DFT results

Formula  Space group  System  Theory  Remark  Result
BaAgAs  P6_3/mmc, No. 194  (11-20) surface plane, 9.0 Å slab  r2SCAN  -  average nearest-neighbor distance 2.801 Å; slab thickness between the outermost nuclei 6.881 Å; smallest interatomic separation 2.528 Å
ZnWO4  P2/c, No. 13  (001) surface plane, 5.0 Å slab  PBEsol  -  E_vac − E_CBM 4.32 eV
HfPtSi2  Pmn21  -  PET-OMAD-S (machine-learned potential)  -  bulk elastic modulus 175 GPa
BiSbS3  R3m, No. 160  -  HSE06@PBE  -  calculated band-gap energy 0.81 eV
ordered LiTa0.5Nb0.5O3  Fm-3m, No. 225  -  MS2  -  electron effective mass 0.42 m_0
Pd5CdAs  P4/mmm  neutral Cd-on-As antisite, 28-atom cell  r2SCAN  -  average outward relaxation of the first-neighbor shell around the defect 0.120 Å; greatest distance moved by any host atom 0.121 Å
ordered NiGe0.25Si0.75  Pmm2, No. 25  -  r2SCAN  -  average DOS within approximately ±0.4 eV of the Fermi level 0.278 states/eV per atom
CaZn3O4  Amm2  (010) surface, 3.9 Å film  r2SCAN  -  WF 5.70 eV
CrPI  R3m, No. 160  2D sheet, 1L  rev-vdW-DF2  doubtful  WF 4.56 eV
alpha′-Ag3In  Pm-3m, No. 221  -  r2SCAN  -  average DOS within approximately ±0.2 eV of the Fermi level 0.273 states/eV per atom; mean Fermi velocity ⟨vF⟩ 13.20 10⁵ m/s
BaMnAu2  P4/mmm, No. 123  (110) surface plane, 9.7 Å slab  RPBE  -  average DOS within approximately ±0.2 eV of the Fermi level 0.658 states/eV per atom; spin polarization near the Fermi level -35.30 %; maximum spin magnetic moment on a single atom 4.060 μB
monoclinic NaOH  -  (010) surface plane, 8.4 Å slab  PBE  -  E_vac − E_CBM 1.45 eV